Calculated properties

With DFT (PBEsol), we obtain for LaHgS₂ in #51 (remark: without LO-TO splitting) a highest Γ-point phonon frequency of 234 cm⁻¹. Calculations on Pb₂GeTe₂F₂ in #115 (cell parameters taken from Ba₂GeTe₂F₂) with PBEsol+SOC (remark: without LO-TO splitting) yield a highest Γ-point phonon frequency of 183 cm⁻¹.